Formula & Space group & System & Theory & Remark & Result & measured \\
\hline
Cd$_{7}$ZnS$_{7}$Te & R3m, rhombohedral & V$_\text{Cd}^{0}$ (site 6 of 7), simulation box of 48 atoms & DFT (PBEsol) & - & calculated widest gap in the density of states around E$_{F}$ 0.454 eV; calculated HOMO-LUMO energy gap ΔE$_{HL}$ 0.000 eV & - \\
Cu3V2O8 & P21/c & - & HISS & not the ground state; doubtful & calculated widest gap in the density of states around E$_{F}$ 3.435 eV & Cu3V2O8 (phase not stated): band gap 2.28 eV (hydrothermal sample, PVP-assisted) \\
Li$_{4}$Cl$_{3}$Br & Pm-3m, cubic & Pb$_\text{Li}$ (next to 6 Cl), 1 in every 32 substituted & SCAN & - & calculated widest gap in the density of states around E$_{F}$ 4.776 eV; calculated HOMO-LUMO energy gap ΔE$_{HL}$ 0.000 eV & - \\
chalcopyrite AgAlS$_{2}$ & I-42d, tetragonal & Fe$_\text{Al}$, Fe doping level: 10% & hybrid DFT (HSE06) & - & calculated widest gap in the density of states around E$_{F}$ 2.155 eV; calculated HOMO-LUMO energy gap ΔE$_{HL}$ 2.155 eV; total magnetic moment per cell 5 μ_B; largest single-site spin moment (m$_{max}$) 3.900 μ_B & undoped AgAlS2 (chalcopyrite, I-42d): band gap 3.13 eV \\
Mo$_{3}$S$_{3}$Se$_{2}$Te & P1, triclinic & - & HISS & - & calculated widest gap in the density of states around E$_{F}$ 1.417 eV; calculated HOMO-LUMO energy gap ΔE$_{HL}$ 1.417 eV & - \\
SnBiSbTe4 & - & Pb substituting for Bi in a sheet, 1 in 4 & DFT (PBEsol) & - & calculated widest gap in the density of states around E$_{F}$ 0.598 eV; calculated HOMO-LUMO energy gap ΔE$_{HL}$ 0.000 eV & - \\
Na$_{2}$BiSbO$_{4}$ & C2, monoclinic & F$_\text{O}$ (3-fold site), 1 in every 16 substituted & WC & - & calculated widest gap in the density of states around E$_{F}$ 1.002 eV; calculated HOMO-LUMO energy gap ΔE$_{HL}$ 0.000 eV & - \\
RbMg4Bi3 & P4/mmm & - & AM05 & - & calculated widest gap in the density of states around E$_{F}$ 0.431 eV; calculated HOMO-LUMO energy gap ΔE$_{HL}$ 0.431 eV & - \\